hybrid DFT (HSE06) gives O vacancy with 2 added H atoms near the amorphous Al<sub>2</sub>O<sub>3</sub>/amorphous InGa<sub>3</sub>Zn<sub>2</sub>O<sub>8</sub> interface (z = 5.2 Å into amorphous Al<sub>2</sub>O<sub>3</sub>, with z = 0 at interface 1) (remark: one site in one model; a lower structure may be missing; not checked against measurements) an energy gained by binding 2 separate interstitial H atoms from 4.1 Å into a-Al<sub>2</sub>O<sub>3</sub> (positive if bound), E<sub>F</sub> at the bottom of the a-InGa<sub>3</sub>Zn<sub>2</sub>O<sub>8</sub> conduction band of 1.00 eV.
HSE06 on r²SCAN geometries gives a Zn atom (bonded to 4 O at 1.91 to 2.03 Å) in amorphous indium gallium zinc oxide with an atomic ratio of In:Ga:Zn = 1:1:2 (defect-free quenched configuration #3) (remark: such values missed their lab check; a learned potential made the glass) a ⁶⁷Zn NQCC (C_Q) of 15.5 MHz.